[r2SCAN meta-GGA] Hf3Ni12Zn [P4/mmm]: distance between nearest nickel atoms = 2.48 Å, shortest Ni–Zn distance = 2.48 Å, shortest Hf–Ni distance = 2.59 Å
[r2SCAN+rVV10] ZnF2·2H2O [C2/m]: EFG tensor eigenvalue Vzz for Zn = -4.58 ×10²¹ V/m², electric field gradient asymmetry η at the zinc nucleus = 0.73, unsigned quadrupole coupling constant (QCC) of Zn = 13.5 MHz, highest NQR transition frequency for Zn = 3.73 MHz, EFG tensor eigenvalue Vzz for O = -15.5 ×10²¹ V/m², electric field gradient asymmetry η at the oxygen nucleus = 0.53
[r2SCAN+rVV10] AlIrBr6 [C2]: me* at 3° from [101] = 1.2 m_0, electron mass parallel to the b-axis = 2.6 m_0, me* at 4° from [10−1] = 13 m_0
[r2SCAN+rVV10] Na2TmSbTe4 [P2/m]: V/N = 30.8 A^3/atom
[HSE06 hybrid DFT] TlSb3S5 [P2_1/c]: calculated minimum vertical gap between the valence and conduction bands = 2.15 eV, calculated band gap with SOC = 2.07 eV, calculated spin-orbit-corrected direct band-gap energy = 2.09 eV
[HSE06 hybrid DFT] TaIrCuGa [F-43m]: calculated VBM–CBM gap = 0.96 eV
[r2SCAN+rVV10] Cs2PuBr2Cl4 [I4/mmm]: heat of formation = -2.18 eV/atom
[r2SCAN meta-GGA] Pt2AuGa4 [C2/m] (remark: metallic, and in good metals electrons carry most of the heat): bulk/shear modulus ratio = 5.20, vl = 3.66 km/s, speed of sound (transverse waves) = 1.43 km/s, average sound velocity = 1.62 km/s, characteristic Debye temperature Θ = 185 K, amorphous limit of the lattice thermal conductivity = 0.54 W/m-K
[r2SCAN meta-GGA] PdAu7 [Fm-3m]: calculated band gap with SOC = 0.00 eV
[r2SCAN meta-GGA] YPt9Al2 [P4/mmm]: CIELAB lightness L* = 81, color coordinate a* = 0.00, b* (CIELAB color) = -4, chroma in the CIE L*a*b* colour space = 4
[r2SCAN meta-GGA] cotunnite-type SrH2 [Pnma]: elastic stiffness constant C44 = 22.7 GPa, elastic stiffness constant C55 = 29.5 GPa, elastic stiffness constant C66 = 26.4 GPa
[r2SCAN meta-GGA] Nb2Rh4Zn3 [C2/m]: ⟨q_Bader⟩(Nb) = 1.36 e, ⟨q_Bader⟩(Rh) = -0.79 e, ⟨q_Bader⟩(Zn) = 0.15 e
[r2SCAN+rVV10 shifted to the HSE06 gap] MgPTe3 [R-3]: long-wavelength refractive index = 3.02, clamped-ion dielectric permittivity ε(∞) = 9.12, RI at 589 nm = 3.73, Δn (long-wavelength limit) = 0.429, optical anisotropy Δn (589 nm) = 0.499, direct absorption edge (α = 1 μm⁻¹) = 2.00 eV
[r2SCAN+rVV10] C6H16CoN10O8 [P-1]: EFG tensor eigenvalue Vzz for Co = 10.6 ×10²¹ V/m², electric field gradient asymmetry η at the cobalt nucleus = 0.70, unsigned quadrupole coupling constant (QCC) of Co = 108 MHz, highest NQR transition frequency for Co = 21.9 MHz
[r2SCAN meta-GGA] ZnSn2O2(PO4)2 [Fdd2]: ⟨q_Bader⟩(Zn) = 1.40 e, ⟨q_Bader⟩(Sn) = 2.68 e, ⟨q_Bader⟩(P) = 3.89 e, ⟨q_Bader⟩(O) = -1.45 e
[r2SCAN meta-GGA] La6PtO12 [R-3]: 5d orbital population per La atom (occupied states) = 1.1, occupied La 5d band centre relative to the VBM = -2.12 eV, 4f orbital population per La atom (occupied states) = 0.2, occupied La 4f band centre relative to the VBM = -1.22 eV, 5d orbital population per Pt atom (occupied states) = 7.1, occupied Pt 5d band centre relative to the VBM = -4.85 eV
[r2SCAN meta-GGA] Mg12In6Ga [R-3]: 4p orbital population per Ga atom (occupied states) = 2.6, centroid of the occupied Ga 4p PDOS (EF = 0) = -3.68 eV
[r2SCAN meta-GGA] Mg3Pt12Sb [P4/mmm]: bulk modulus B = 208 GPa
[r2SCAN+rVV10] C18H20CuN2O10S2 [P-1]: nitrogen site moment = 0.05 μ_B, copper site moment = 0.65 μ_B
[r2SCAN meta-GGA] LaTaON2 [Pmc2_1]: cohesive energy Ec including the spin-orbit interaction = 6.99 eV/atom
[r2SCAN meta-GGA] Rh2PdSn2 [P4/mbm]: V/N = 17.2 A^3/atom
[r2SCAN meta-GGA] Ni3Au4 [I4/mmm]: calculated VBM–CBM gap = 0.00 eV
[r2SCAN meta-GGA] Ba3SrCa5 [P6_3/mcm]: average volume of barium atoms by Bader partitioning = 46.3 Å³, average volume of strontium atoms by Bader partitioning = 36.6 Å³, average volume of calcium atoms by Bader partitioning = 57.3 Å³
[r2SCAN meta-GGA] MgZn4Ga4 [I4/mmm]: average volume of magnesium atoms by Bader partitioning = 6.2 Å³, average volume of zinc atoms by Bader partitioning = 15.8 Å³, average volume of gallium atoms by Bader partitioning = 19.3 Å³